crystal	space group	functional	maximum local moment m_max [Bohr magnetons]	magnetisation μ_0M [T]	energy of the lowest non-ferromagnetic order relative to the ferromagnetic state [meV per magnetic atom]
BaGdCuSe3	Cmcm	DFT-PBE	6.88	0.00	-4